MoO$_{2}$Cl$_{2}$* + BH$_{2}$* → MoO$_{2}$Cl* + BH$_{2}$Cl* on Mo(321)
functional: rev-vdW-DF2
remark: this method missed its lab check; only an estimate, as no saddle converged; further bonds break past the saddle
reaction barrier referenced to the separately adsorbed reactants: 1.56 eV

surface reaction CH$_{2}$C(CH$_{2}$)CH$_{2}$O(ads) + O(ads) → CH$_{2}$C(CH)CH$_{2}$O(ads) + OH(ads) on Ru(10$\bar{1}$5)
functional: RPBE//rev-vdW-DF2
reaction barrier referenced to the separately adsorbed reactants: 2.09 eV